With ωB97M-V//ωB97X-D3(BJ), we obtain for the gas-phase abstraction Ti(CH3)2Cp2 + H → Ti(CH2)(CH3)Cp2 + H2 (remark: this method missed its lab check on transition metals' reaction enthalpies) a reaction enthalpy at 298 K of -26.5 kJ/mol, a Gibbs energy of reaction at 100 °C and 1 bar of -35.6 kJ/mol, a Gibbs energy of reaction at 200 °C and 1 bar of -38.2 kJ/mol, a Gibbs energy of reaction at 300 °C and 1 bar of -41.0 kJ/mol and a Gibbs energy of reaction at 400 °C and 1 bar of -43.8 kJ/mol.

With optB88-vdW//rev-vdW-DF2, we obtain for Si2H6 adsorbed on Si-terminated NbSi2(10-12) precovered with 9.1 Cl per nm² (1.53 nm² cell) (remark: the layer has a lower arrangement that the search missed; the search may have missed a lower arrangement of the layer; may include a further rebuilding of the surface; a rough estimate, and no saddle) an energy to press the molecule through the layer, relative to the gas of 1.50 eV.

With RPBE on r²SCAN geometries, we obtain for the recoil ejection of N from the surface of (111) surface of copper, initially bare, with 1.5 nitrogen atoms added per square nanometer (momentum imparted along the outward normal to the topmost atom, N, held to the surface by 3 N-Cu bonds, 0.66 nm² surface cell at 0 K) (remark: the same calculation in r2SCAN missed its lab check on differences between elements' cohesive energies) a frozen-atom removal energy (to take neutral N far away with every atom frozen) of 3.26 eV.

Calculations on an H atom (neighbours Ga at 1.63 Å (which has 3 O), Ga at 1.82 Å (4 O); nearest O at 2.50 and 2.70 Å) at an O vacancy holding one H (charge +1; as H on metal; the missing O was bonded to 3 Ga and 1 Zn; nearest metals Ga at 1.8 Å, Ga at 2.0 Å, Ga at 2.4 Å, Zn at 2.6 Å and Ga at 3.6 Å) in amorphous oxide with a metal composition of In:Ga:Zn = 1:4:1 with r2SCAN (remark: such values missed their lab check, which had only other elements; a learned potential made the glass) yield a quadrupole coupling C_Q of ²H of 0.085 MHz and a field-gradient asymmetry η of 0.20.

With optB88-vdW//rev-vdW-DF2, we obtain for the reaction MoH2Cp2* + H* → MoH2(Cp)* + CpH* on Mo(110) (remark: this method puts whole depositions too far uphill; an adsorbate's ring lies on the surface, and has nearly left its metal) a reaction energy (each species adsorbed separately) of 0.27 eV.

Calculations on In migration by the interstitial mechanism in Ti5Si3 (space group P63/mcm) with r2SCAN (remark: not checked against measurements; a structure wasn't relaxed in its final electronic state) yield a migration barrier (along [001]) of 2.32 eV, a upper bound on the migration barrier (in all three dimensions) of 5.17 eV, a solution energy at the highest saddle (against bulk In) of 4.11 eV, an energy of the true interstitial above the lowest form, where it takes a host atom's site of 1.07 eV and a migration barrier as a true interstitial, never resting on a host atom's site of 1.25 eV.

With RPBE-D3//r²SCAN+rVV10, we obtain for SiH$_3$(NiPr$_2$) precursor or reactant on an unpassivated β-Si$_3$N$_4$(0001) surface (coverage 0.67 per nm², reacted: split into SiC6H14N (on N and Si), H (on Si) and 2 × H (on N), 1 Si-H and 2 C-H bonds opened) (remark: not checked against measurements; the surface is metastable, as it has a lower form; other products may be lower) a reactive adsorption energy from the gas (negative if exothermic) of -6.55 eV.

Calculations on monoclinic (P21/c) Hf0.5Zr0.5O2 with Zn on 6.25% of the cation sites and W on 6.25% of the cation sites (stress-free, one quasi-random Hf14Zr14Zn2W2O64 cell) with HSE06 (remark: not checked against measurements) yield a theoretical band gap (counting any defect levels) of 4.06 eV.